First-principles data

[GAM] Fe-Al compound Fe5Al8 (I-43m, #217), point defect Au(Fe) (12-fold site), 1 in every 10 substituted (remark: doubtful: it includes the strain energy of another functional's geometry): substitution energy = 1.43 eV
[N12] Pd3AuSn2Sb6 (palladium gold tin antimonide) (R-3, #148), (0001) face, 11.3 Å thin film: D(E) averaged from about 0.2 eV below to about 0.2 eV above E_F = 0.445 states/eV per atom
[PET-MAD-S 1.6 (machine-learned potential)] Ru7SSi8 (P1), middle pair (remark: doubtful: a label or description may not fit the structure that was computed): binding energy E_b of the defect pair (negative for attraction) = -0.088 eV
[GGA-PBEsol] orthorhombic CaZrO3 (Pnma, #62), point defect C(O) (3-fold site), 1 in every 24 substituted (remark: doubtful: two programs disagree under PBEsol): maximum local spin moment = 1.099 Bohr magnetons
[HSE] InAlTe3 (Cc), (010) surface, 12.9 Å film: mean nearest-neighbour distance = 2.609 Å, film thickness measured between the outermost atomic centers = 11.57 Å, minimum interatomic distance = 2.511 Å
[LDA] Ca6HfS8 (calcium hafnium sulfide) (Fm-3m, #225), neutral point defect V(Ca), 30-atom cell, chemical potentials of the pure elements (remark: doubtful: it includes the strain energy of another functional's geometry): ΔE_f = 7.56 eV
[PET-OMat-S (machine-learned potential)] Cu2HfSe2Te (C2/m, #12): E_form = -0.66 eV atom⁻¹
[MACE-MPA-0 (machine-learned potential)] Pt-Au compound Pt8Au (I4/mmm, #139), neutral point defect V(Pt) (next to 2 Au and 10 Pt), 27-atom supercell, Pt-rich conditions: ΔE_f = 0.76 eV
[MACE-MPA-0+D3(BJ) (machine-learned potential)] MgZnO2 (P-421m), neutral Zn vacancy (site 1 of 2), 32-atom cell, from the pure elements: ΔE_f = 4.83 eV
[LDA] Bi2Sb2Se3Te3 (P2/m, #10), 2D form, 1-layer: ionization potential = 5.55 eV
[GGA-PBEsol] Fr2MgF4 (I4/mmm), (100) surface, 10.5 Å film: conduction band minimum below the vacuum level = 1.45 eV
[GGA-PBEsol] Cr-Pt-Al compound CrPt2Al (P4/mmm, #123), neutral point defect V(Cr), 32-atom supercell: D(E) averaged from about 0.4 eV below to about 0.4 eV above E_F = 0.605 states/eV per atom, spin polarization near E_F = 38.19 %, total spin magnetic moment of the cell = 24.66 Bohr magnetons, maximum local spin moment = 3.135 Bohr magnetons